First-principles data

Task: estimate the HSE06 result for the neutral point defect Zn_Pd (next to 2 Hf, 4 Pd and 6 Zn) in HfPd6Zn5 in Cmmm (periodic cell with 36 atoms).
Answer: density of states N(E) averaged over approximately EF ± 0.4 eV 0.281 states/eV per atom

Task: estimate the LDA result for ordered Zr0.5Ti0.5SeTe in P3m1.
Answer: density of states N(E) averaged over approximately EF ± 0.4 eV 0.438 states/eV per atom

Q: What does HSEsol give for Ru2NiAl2 in I4mm?
A: The density of states N(E) averaged over approximately EF ± 0.4 eV is 0.685 states/eV per atom.

Task: estimate the HSE06 result for the neutral point defect Au_La (next to 7 Pt) in La4Pt3Au in Pmm2 (periodic cell with 32 atoms).
Answer: density of states N(E) averaged over approximately EF ± 0.4 eV 0.603 states/eV per atom

Task: estimate the GAM result for a neutral Co vacancy (14-fold site) in Fe5Co6Si in Immm (24-atom cell).
Answer: density of states N(E) averaged over approximately EF ± 0.4 eV 0.477 states/eV per atom, spin polarization near the Fermi level -36.23 %, total spin magnetic moment of the cell 47.68 Bohr magnetons and largest on-site spin moment 3.023 Bohr magnetons

Task: estimate the LDA result for the neutral point defect V_Sn in SnGe5 in Pmm2 (periodic cell with 24 atoms).
Answer: density of states N(E) averaged over approximately EF ± 0.4 eV 0.234 states/eV per atom

Q: What does r²SCAN give for FePdNi2Pt in P1?
A: The density of states N(E) averaged over approximately EF ± 0.4 eV is 0.746 states/eV per atom, the spin polarization near the Fermi level is -58.90 %, the largest on-site spin moment is 3.268 Bohr magnetons and the ΔH_mix relative to FePdNi3 (P-1) and FePdPt3 (P-1) is -30.81 meV atom⁻¹.

Task: estimate the r²SCAN result for La12AgAu2Zn6Al3 in C2.
Answer: density of states N(E) averaged over approximately EF ± 0.4 eV 0.839 states/eV per atom and ΔH_mix relative to La4AgZn2Al (C2/m) and La4AuZn2Al (C2/m) -0.978 meV atom⁻¹

Task: estimate the r²SCAN result for Cu substituting for Zn in Y3Zn in P4/mmm (1 in 8).
Answer: density of states N(E) averaged over approximately EF ± 0.4 eV 1.214 states/eV per atom

Task: estimate the PBEsol result for the point defect Na_Zr in ordered ZrCuGe0.5Si0.5P in P-4m2 (on 1 of 8 sublattice sites).
Answer: density of states N(E) averaged over approximately EF ± 0.4 eV 0.242 states/eV per atom

Q: What does PBEsol give for the neutral point defect V_Ni in ScNi4Ga in F-43m (periodic cell with 24 atoms)?
A: The density of states N(E) averaged over approximately EF ± 0.4 eV is 0.802 states/eV per atom.

Task: estimate the TM result for HfW2TiO8 in Imm2.
Answer: density of states N(E) averaged over approximately EF ± 0.4 eV 0.416 states/eV per atom

Q: What does r²SCAN give for the neutral point defect V_Sc (next to 2 Ge, 3 Se and 1 Te) in Sc4GeTeSe2 in P2/m (periodic cell with 32 atoms)?
A: The density of states N(E) averaged over approximately EF ± 0.4 eV is 0.351 states/eV per atom.

Q: What does HISS give for a neutral Ni vacancy in Ni3AgIn2 in P-6m2 (36-atom cell)?
A: The density of states N(E) averaged over approximately EF ± 0.4 eV is 0.389 states/eV per atom.

Task: estimate the optB88-vdW result for ordered HfTaS2.5Se1.5 in P3m1.
Answer: density of states N(E) averaged over approximately EF ± 0.4 eV 0.356 states/eV per atom

Q: What does r²SCAN give for Ta3Nb2Au in P4/mmm?
A: The density of states N(E) averaged over approximately EF ± 0.4 eV is 0.929 states/eV per atom.

Task: estimate the r²SCAN result for the point defect Re_Ge in Fe3Ge in Pm-3m (on 1 of 8 sublattice sites) (remark: doubtful).
Answer: density of states N(E) averaged over approximately EF ± 0.4 eV 0.581 states/eV per atom, spin polarization near the Fermi level -16.64 %, total spin magnetic moment of the cell 61.12 Bohr magnetons and largest on-site spin moment 2.747 Bohr magnetons

Q: What does BLYP give for La3BiO in R-3m?
A: The density of states N(E) averaged over approximately EF ± 0.4 eV is 1.097 states/eV per atom.

Q: What does HSE06 give for eta2-AlCu?
A: The density of states N(E) averaged over approximately EF ± 0.4 eV is 0.177 states/eV per atom.

Q: What does HSE06 give for Ga substituting for Al (8-fold site) in Rh3CoAl4 in P4/mmm (1 in 16)?
A: The density of states N(E) averaged over approximately EF ± 0.4 eV is 0.167 states/eV per atom, the spin polarization near the Fermi level is 30.54 %, the total spin magnetic moment of the cell is 3.999 Bohr magnetons and the largest on-site spin moment is 1.373 Bohr magnetons.

Task: estimate the r2SCAN+SOC result for the neutral point defect V_Te in Y10In3Te3 in P-62m (periodic cell with 32 atoms).
Answer: density of states N(E) averaged over approximately EF ± 0.4 eV 0.781 states/eV per atom

Task: estimate the LDA result for the point defect Cu_Zn in Rh2ZnSn4 in R-3m (on 1 of 4 sublattice sites).
Answer: density of states N(E) averaged over approximately EF ± 0.4 eV 0.437 states/eV per atom

Q: What does r²SCAN give for the neutral point defect Ru_i in ordered Sr0.5Ca0.5RuGe in P4mm (periodic cell with 24 atoms)?
A: The density of states N(E) averaged over approximately EF ± 0.4 eV is 0.462 states/eV per atom.

Task: estimate the rVV10 result for the neutral point defect V_Se (next to 2 Ti and 1 W) in W2TiMoSe8 in Pmm2 (periodic cell with 24 atoms) (remark: doubtful: the average over energy may be far from the value at the Fermi level itself, and can even change the other way).
Answer: density of states N(E) averaged over approximately EF ± 0.4 eV 0.200 states/eV per atom